First-principles data

The (110) facet of Pt3Ru4 [No. 139] (9.5 Å film) was studied in DFT-LDA, where its density of states within about 0.2 eV of the Fermi level equals 1.134 states/eV per atom. The (001) facet of NiNbB2 [No. 62] (4.1 Å film) was studied in HSE, where its density of states within about 0.2 eV of the Fermi level equals 0.445 states/eV per atom. The (100) facet of AuIrLa3 [No. 63] (8.3 Å film) was studied in HSEsol, where its density of states within about 0.2 eV of the Fermi level equals 0.775 states/eV per atom. The (110) facet of ordered Sr0.5Ca0.5Ag [No. 123] (8.0 Å film) was studied in HSE (remark: doubtful), where its density of states within about 0.2 eV of the Fermi level equals 0.695 states/eV per atom. The (110) facet of In2RhIr [No. 225] (11.3 Å film) was studied in r²SCAN+SOC, where its density of states within about 0.2 eV of the Fermi level equals 0.438 states/eV per atom. Within GGA-PBEsol, the (11-20) facet of Ni4CaBaGe2 [No. 187] (6.1 Å film) (remark: doubtful) is found to have a density of states within about 0.2 eV of the Fermi level of 0.665 states/eV per atom. NbZr2Hf2N5 [No. 44] was studied in v2-sregTM, where its density of states within about 0.2 eV of the Fermi level equals 0.364 states/eV per atom. The (100) facet of AlGa2Ru3 [No. 65] (8.4 Å film) was studied in r²SCAN+SOC, where its density of states within about 0.2 eV of the Fermi level equals 0.942 states/eV per atom. Within r²SCAN, the (110) facet of Ni4PtSc5 [No. 123] (8.9 Å film) (remark: doubtful) is found to have a density of states within about 0.2 eV of the Fermi level of 0.653 states/eV per atom. Within r²SCAN+SOC, the (100) facet of IrCaP [No. 109] (8.3 Å film) is found to have a density of states within about 0.2 eV of the Fermi level of 0.431 states/eV per atom. Within GGA-PBEsol, the (11-20) facet of nickel(II) telluride [No. 160] (5.2 Å film) is found to have a density of states within about 0.2 eV of the Fermi level of 0.705 states/eV per atom. The (100) facet of GaNi2Y2 [No. 71] (4.1 Å film) was studied in HSE12s, where its density of states within about 0.2 eV of the Fermi level equals 0.877 states/eV per atom.